Calculations on SrAu2GeS2Se2 (C2) with DFT (PBEsol) yield a hole mass (harmonic mean over directions) of 0.456 m_e.
Calculations on KMgSbCl6 (P312, trigonal) with DFT (r2SCAN) (remark: doubtful) yield a hole mass (harmonic mean over directions) of 8.037 m_e.
Calculations on ZrSi2O6 (P-31m, trigonal) with DFT (r2SCAN) yield a hole mass (harmonic mean over directions) of 1.796 m_e, a shear modulus (Hill average) of 151.9 GPa, a Young's modulus (Hill average) of 383.2 GPa, an elastic constant C11 of 511.8 GPa and an elastic constant C12 of 174.0 GPa.
Calculations on LaYO4 (Cm, monoclinic) with DFT (PBEsol) yield a hole mass (harmonic mean over directions) of 1.614 m_e, a shear modulus (Hill average) of 57.46 GPa, a Young's modulus (Hill average) of 151.9 GPa, a Poisson's ratio (Hill average) of 0.322 and a longitudinal speed of sound in a polycrystal of 6.112 km/s.
With DFT (LDA), we obtain for Sr4As2BrI (R-3m, rhombohedral) a hole mass (harmonic mean over directions) of 0.517 m_e.
With DFT (LDA), we obtain for LiAlTe2 (I4/mcm, tetragonal) (remark: doubtful) a hole mass (harmonic mean over directions) of 0.395 m_e.
With DFT (r2SCAN), we obtain for Cu3PO4 (P-3m1, trigonal) (remark: doubtful) a hole mass (harmonic mean over directions) of 2.547 m_e.
With DFT (PBEsol), we obtain for KRb3Cl4F4 (Amm2, orthorhombic) (remark: doubtful) a hole mass (harmonic mean over directions) of 3.707 m_e.
Calculations on MgCd4S5 (I-4m2) with BEEF-vdW yield a hole mass (harmonic mean over directions) of 0.428 m_e, a shear modulus (Hill average) of 16.68 GPa, a Young's modulus (Hill average) of 45.14 GPa, an elastic constant C11 of 79.40 GPa and an elastic constant C12 of 29.72 GPa.
With hybrid DFT (HSE06), we obtain for Ba2LaTaS6 (R-3, rhombohedral) (remark: doubtful) a hole mass (harmonic mean over directions) of 0.468 m_e.
With DFT (PBEsol), we obtain for Cs2MgPbSe2S2 (C2, monoclinic) a hole mass (harmonic mean over directions) of 0.721 m_e, a shear modulus (Hill average) of 10.91 GPa, a Young's modulus (Hill average) of 27.90 GPa, a highest zone-centre vibration of the computed cell of 308.2 cm⁻¹, an energy of mixing from Cs2MgPbSe4 and Cs2MgPbS4 in the I-42m structure of 4.037 meV/atom and a Poisson's ratio (Hill average) of 0.279.
With DFT (LDA), we obtain for AuAlSe2 (R-3m, rhombohedral) a hole mass (harmonic mean over directions) of 0.502 m_e.
With DFT (r2SCAN), we obtain for kesterite Cu2CdGeS4 a hole mass (harmonic mean over directions) of 0.366 m_e and a highest zone-centre vibration of the computed cell of 353.6 cm⁻¹.
Calculations on Mg4ZnHgO6 (C2/m, monoclinic) with DFT (PBEsol) (remark: doubtful) yield a hole mass (harmonic mean over directions) of 1.326 m_e.
Calculations on CuAu-ordered GaAlN2 (at 16 GPa) with DFT (r2SCAN) yield a hole mass (harmonic mean over directions) of 0.582 m_e.
Calculations on K2InBiI6 (R3, rhombohedral) with DFT (PBEsol) yield a hole mass (harmonic mean over directions) of 0.163 m_e, a shear modulus (Hill average) of 4.20 GPa, a Young's modulus (Hill average) of 11.42 GPa, an elastic constant C11 of 19.95 GPa, an elastic constant C12 of 12.31 GPa and an elastic constant C13 of 11.51 GPa.